Simulation summary

CdBeGeS₃O (P1) | HSE06 | energy of mixing from BeCdGeO4 and BeCdGeS4 in the I-4 structure 37.50 meV/atom
CdBeGeSO₃ (P1) | r2SCAN (remark: doubtful: the cell and its end members may not have kept one structure) | energy of mixing from BeCdGeO4 and BeCdGeS4 in the I-4 structure 6.886 meV/atom